Formula  Symmetry  Theory  Mean distance from the Sn site to its 2 nearest neighbours [Å]
monoclinic Sr2AgSn  No. 11  r2SCAN  2.915